Simulation summary

* aqueous conversion of [In(C2O4)2(H2O)2]⁻ (octahedral, singlet, ligand bound by 4 carboxyl O) to [In(C2O4)2(H2O)3]⁻ (pentagonal bipyramidal, singlet, ligand bound by 4 carboxyl O), balanced by liquid water; ligand, in any protonation state: oxalate: ωB97M-V/SMD//B3LYP-D4 with 12 explicit outer waters and a learned potential's vibrations (remark: not checked against measurements; unsure by about 10 kJ/mol) standard free energy change ΔG° at 25 °C 1.0 kJ mol⁻¹